Simulation summary

According to rev-vdW-DF2, an ordered monolayer of the carboxylic acid C19H38O2 (R-COOH → RCOO* + ½ H2, R = octadecyl) on bare WC(0001), ending in W (molecular coverage 3.9 nm⁻², 2 per periodic cell) (remark: a carboxylate has bent over, and binds through its carbon too) has a no. of gauche bonds in tails of 0 per cell, an average number of molecule–surface bonds of 3.5 per molecule, an average adsorbate–substrate bond length d(O–W) of 2.05 Å and an average adsorbate–substrate bond length d(C–W) of 2.50 Å.

At the ωB97M-V with measured sublimation enthalpies level, the W(CO)6/H2O2 process for W, W(CO)6(g) + 3 H2O2(g) → W(s) + 6 CO2(g) + 3 H2(g) (remark: this method missed its lab check) shows a ΔH_r at 298 K of -10.94 eV.

According to transition-state theory on HSE06-D3(BJ)//r²SCAN+rVV10, the reaction SbH3(g) → SbH2* + H* (dissociative adsorption) at the two atoms of the upper terrace's last dimer (bare Si and bare Si) on H-covered Si(001)-(2×1) with rebonded SB step edges, apart from the reacting sites (4.73 nm² slab cell) (remark: r2SCAN+rVV10 missed its lab check on barriers; a barrierless path may exist; a lower path may exist) has a log10(k/s⁻¹) from the adsorbed state at 1000 °C of 12.4.

According to spin-polarized r²SCAN+rVV10 on geometries relaxed without spin, polar o-phase (Pca21) Hf0.5Zr0.5O2(001) with RuAl(110) top and bottom contacts shorted together (8 cation planes thick, ordered alloy, CsCl-type RuAl strained to fit the film, abrupt single-domain model, polarization counted from cubic fluorite, with 1/2 O removed and 1/2 F added for each outermost cation at its top interface, at the bottom electrode) (remark: the same calculation in r2SCAN+rVV10 missed its lab check; includes any change in the interface's bonding) has an n-type SBH difference between polarization states (away from minus toward the electrode) of 0.00 eV.

According to r²SCAN+rVV10, (Zn, W) co-doped monoclinic Hf0.5Zr0.5O2 (P21/c) with 6.25% Zn and 6.25% W on the cation sites (zero stress, one Hf14Zr14Zn2W2O64 special quasirandom structure (SQS)) has a mean Z* of Zn of 2.57 e, a mean Z* of Hf of 5.22 e, a mean Z* of Zr of 5.29 e, a mean Z* of W of 6.83 e and a mean Z* of O of -2.59 e.

At the PBEsol on HSE06 geometries level, an aluminum-on-titanium substitution next to hydrogen at an interstitial site in rutile titanium(IV) oxide [P42/mnm] (charge +1, spin 1/2, about C1 symmetry, nucleus: Ti with 6 O at 1.83 to 2.16 Å, 2.14 Å from the atom with the most spin) shows a ⁴⁷Ti isotropic hyperfine coupling constant of 1.97 MHz, an A_dip(⁴⁷Ti) (A∥ = A_iso + 2A_dip) of -0.12 MHz, a nuclear quadrupole coupling constant C_Q of ⁴⁷Ti of 17.3 MHz and a Voronoi spin population of the atom of -0.015 electrons.

According to r²SCAN on HSE06 geometries, a molybdenum-on-titanium substitution in tetragonal strontium titanium trioxide [I4/mcm] (charge +1, spin 1/2, about C1 symmetry, nucleus: O with 1 Mo at 1.94 Å, 1 Ti at 2.02 Å and 2 Sr at 2.72 to 2.76 Å, 1.94 Å from the atom with the most spin) (remark: some of the distortion may be the host's own) has a ¹⁷O NQCC of -1.57 MHz and a Voronoi spin population of the atom of 0.053 electrons.

At the LAK on r²SCAN geometries level, an O atom (bonded to 1 In and 3 Ga; 3.91 Å from the defect) at interstitial H (charge -1; as H on metal; nearest metals In at 1.9 Å, In at 2.0 Å, In at 2.7 Å, In at 2.9 Å and In at 3.5 Å) in a-In–Ga–Zn–O with cation ratio In:Ga:Zn = 4:1:1 (remark: such values missed their lab check; a learned potential made the glass; usually not the lowest form at this charge) shows a ¹⁷O quadrupolar coupling constant C_Q of -3.26 MHz.

At the r²SCAN+rVV10 level, the reaction Si-O + CH3OH → Si-OCH3 + H-O of one molecule with one Si-O bond in organosilicate glass (SiCOH) with one methyl group to each Si (modelled as Si22C22O33H66) (at one 1.63 Å bond picked as typical, with the attacked Si bonded to 3 O and 1 C, and the leaving O to 2 Si at an angle of 130° to the bond, at the transition state) (remark: the glass is a bond-switching model) shows a net Bader charge of the silicon atom under attack of 3.16 e, a Bader charge on the leaving O atom of -1.56 e, a net atomic charge of the molecule's O from Bader analysis of -1.31 e and a net atomic charge of the transferred H from Bader analysis of 0.64 e.

At the DFT (PBEsol) level, the band of the Hf-O stretch of OH bonded to Hf (mixed with the bend of OH bonded to Hf; the higher in wavenumber of 2 such; one mode per cell) at the reacting site before the step Hf-O-H* + ZrCl4 → Hf-O-ZrCl3* + HCl (earlier: HfCl4 binds at O-H and loses Cl as HCl, then H2O replaces the grafted group's Cl with OH, releasing HCl (three times)) on α-cristobalite SiO2(101) with a single-silanol density of 4.9 nm⁻² (lateral cell size 1.6 nm²) (remark: not checked against measurements; less sure, as it couples to atoms that were held) shows an integrated IR absorption intensity per cell, polarised along the surface normal of 0.9 km/mol.

According to RPBE on rescaled r²SCAN geometries, B trapped at a vacancy of N in MoN [Pnma] (B next to 6 Mo, including the vacancy's formation, B taken from α-rhombohedral B, removed N referred to the pure element) (remark: not checked against measurements; the defect's cell may have distorted, which slightly raises its energy) has a solution energy E_sol excluding zero-point energy of 0.57 eV.

At the RPBE//rev-vdW-DF2 level, the reaction Me-amd* → CH3CNCH3* + CH3N* on Co/Si-terminated CoSi2(110) (Me-amd: N,N'-dimethylacetamidinate) shows an activation barrier relative to the adsorbed reactant of 1.02 eV.

According to LAK on r²SCAN geometries, a Zn atom (bonded to 4 O; 3.87 Å from the defect) at an O vacancy holding two H (charge 0; as two H on metals; the missing O was bonded to 4 Zn; nearest metals Zn at 1.9 Å, Zn at 1.9 Å, Zn at 2.3 Å, Zn at 2.4 Å and Zn at 3.1 Å) in amorphous In-Zn oxide (In:Zn = 1:5) (remark: such values missed their lab check; a learned potential made the glass) has a ⁶⁷Zn C_Q of 38.2 MHz.

At the DFT (r2SCAN) level, the O atom (of those within 4 Å) whose 1s level changes most at an O vacancy holding one H (charge -1; with two electrons trapped on metals) in indium gallium oxide (amorphous, 1 In per 2 Ga) (remark: such values missed their lab check; a learned potential made the glass; some sites may ionize in a larger cell; some sites aren't minima in HSE06; some sites include a lasting rearrangement of the glass; most sites are probably less stable than at charge +1) shows a ¹⁷O NMR quadrupolar coupling magnitude abs(C_Q), averaged over 25 sites of 4.59 MHz, a minimum absolute nuclear quadrupole coupling constant C_Q of oxygen-17 among 25 sites of 1.94 MHz, a ¹⁷O C_Q magnitude (max of 25 sites) of 6.25 MHz, a 1σ scatter of absolute ¹⁷O C_Q values over 25 sites of 1.24 MHz, a mean ¹⁷O abs(C_Q), 5 sites bonded to 3 Ga of 5.19 MHz and a ¹⁷O NMR quadrupolar coupling magnitude abs(C_Q), averaged over the 6 sites with 2 O–In and 1 O–Ga bonds each of 4.81 MHz.

According to RPBE//rev-vdW-DF2, MoO2F2 adsorbed on F-precovered Mo(110) with 10.7 F atoms per nm² (simulation cell of 1.12 nm² in the surface plane) (remark: the same calculation in rev-vdW-DF2 missed its lab check on clean surfaces; the layer rearranges into a higher form than its reference, and a lower one may exist; it may split as it lands; the layer has a lower arrangement that the search missed) has a ΔΔE_ads vs. clean surface (positive = weaker binding) of 1.21 eV.

At the HSE06 on r²SCAN geometries level, an O atom (bonded to 2 In and 2 Zn; 2.64 Å from the defect) at interstitial H (charge +1; as a hydroxyl; nearest metals Zn at 2.3 Å, Zn at 2.3 Å, In at 2.5 Å, In at 2.6 Å and In at 2.7 Å) in amorphous In-Zn oxide (In:Zn = 5:1) (remark: such values missed their lab check; a learned potential made the glass) shows a ¹⁷O quadrupolar coupling constant C_Q of -1.00 MHz.

At the r²SCAN-D4//ωB97X-D3(BJ) level, the pre-reaction complex for the gas-phase abstraction reaction Ga(C2H5)3 + CH3 → Ga(C2H4)(C2H5)2 + CH4 (doublet spin state) (remark: not checked against measurements) shows a 298 K enthalpy referenced to the isolated reactants of -24.8 kJ mol⁻¹.

At the r²SCAN+rVV10 level, a top Mg atom (originally bonded to 5 F) carrying 2 dmae (the surface has 2 F fewer; dmae = 2-dimethylaminoethoxide) on MgF2(110) facet (lateral cell area of 1.58 nm²) (remark: a state may be metastable) shows a Mg Bader charge of 1.78 e, a total Bader charge on the ligands of -1.68 e, a displacement of the Mg atom away from the surface of 0.08 Å, a smallest bond length linking the magnesium atom to the surface of 1.92 Å and a number of bonds still linking the Mg atom to the surface of 3.

At the rev-vdW-DF2 level, MeCp adsorbed on Al-terminated D023-ZrAl3(110) shows a net Bader charge of the adsorbate of -0.80 e, an adsorption-induced work function change at a coverage of one adsorbate per 1.47 nm² of -0.25 eV and a harmonic ν_max of the adsorbate of 3119 cm^-1.

At the ωB97X-D3(BJ) level, gaseous Ru(CO)2(tBu-dad) (name: dicarbonyl(1,4-di-tert-butyl-1,4-diazabutadiene)ruthenium) (remark: a ground state's spin is unsure) shows a ZPE of 8.428 eV.

At the HISS level, a-ZrO2/a-Al2O3 interface with a nearby oxygen vacancy (1.9 Å from interface 1 on the amorphous Al2O3 side) (remark: one site in one model; one charge is only metastable; includes a wider rearrangement of the stack; a lower structure may be missing; the same calculation in HSE06 missed its lab check) shows a thermodynamic transition level ε(+2/+1) relative to the valence band maximum of amorphous ZrO2 of 6.90 eV.

At the optB88-vdW//rev-vdW-DF2 level, the reaction Al(N(CH3)2)* → Al* + N(CH3)2* on Al/Ru-terminated RuAl(110) (remark: this method puts whole depositions too far uphill) shows a reaction energy with each species adsorbed separately of 0.40 eV.

At the B3LYP-D4/C-PCM level, the fourth intermediate in the aqueous cleavage of the Si-O bond of SiF3-OSiH3 (a cluster model of SiO2) by H3PO4 (1 further explicit water, etchant at 1 mol/L, associative path; at this point: adduct) shows a Si–O_LG distance (LG: leaving group) of 1.934 Å.

According to r²SCAN+rVV10 on rev-vdW-DF2 geometries, an ordered monolayer of the thiol C10H5F17S (R-SH → RS* + H*, R = 1H,1H,2H,2H-perfluorodecyl, H* on a surface anion) on clean rutile SnO2 (110) surface (molecular coverage 1.86 nm⁻², 2 per periodic cell) (remark: this kind of calculation missed its lab check; sensitive to the slab's thickness; such changes were mostly too negative) has a Φ_coated − Φ_uncoated (step in E_vac at zero band bending) of -0.50 eV.